Formula; Symmetry; Case; Functional; Result
AlNSr; P4/nmm; -; PBEsol; calculated bandgap 0.0 eV
PdSTaTe₃; Cm; lattice fixed to that of PtPdTe₃S; BEEF-vdW; density of electronic states g(E) within roughly 0.2 eV on either side of the Fermi level 0.680 states/eV per atom